Calculated properties

Crystal & Theory & Remark & ΔE for moving the solute from its most stable bulk Ru site to the segregation site (negative = downhill) [eV] \\
\hline
Co diffusion along the Σ7 (0001) twist grain boundary in hcp Ru & RPBE & the same calculation in r2SCAN missed its lab check & -0.21 \\